Calculated properties

## B₂NP (R3m, no. 160), (112̄0) surface, 7.2 Å film
DFT-LDA results
remark: doubtful: it includes the strain energy of another functional's geometry
surface energy γ: 0.9 J m⁻²

## ordered In₀.₅Ga₀.₅As₀.₅Sb₀.₅ (P3m1, no. 156), (112̄0) surface, 6.4 Å film
B3LYP results
theoretical minimum direct energy gap: 2.014 eV

## ZnSiN2 (P3m1), (11-20) surface, 4.6 Å film
HSE06@PBE results
theoretical band-gap energy: 2.5 eV

## TiFe, (110) film, about 12 Å thick, with Ru for the outermost Fe
DFT-LDA results
density of states N(E) averaged over approximately EF ± 0.2 eV: 0.649 states/eV per atom

## ordered Mg₀.₂Zn₀.₈S₀.₂Se₀.₈ (R3m, no. 160), (112̄0) surface, 4.0 Å film
GGA-PBEsol results
valence band maximum below the vacuum level: 5.9 eV

## La₂LuScO₆ (Pm, no. 6)
GGA-PBEsol results
cell volume per atom: 16 A^3/atom

## ordered Hg₀.₂₅Zn₀.₇₅S₀.₅Se₀.₅ (Amm2, no. 38)
MACE-MPA-0 (machine-learned potential) results
cell volume per atom: 24 A^3/atom

## ordered GaSe₀.₇₅S₀.₂₅ (Cm, no. 8), isolated sheet, 4 layers
DFT-LDA results
CBM effective mass: 0.14 m_e